DFT results

Task: estimate the DD-RSH-CAM result for Cr on Cd's site in zinc-blende CdS [F-43m].
Answer: nearest-neighbour Cr–S distance, charge state +1 2.35 Å, displacement of Cr from the lattice site in charge state +1 0.09 Å, nearest-neighbour Cr–S distance, charge state 0 2.45 Å and displacement of Cr from the lattice site in charge state 0 0.04 Å